Computed values

Task: estimate the r2SCAN+rVV10 result for NaBaAs (P-62m).
Answer: VB1–VB2 splitting 0.26 eV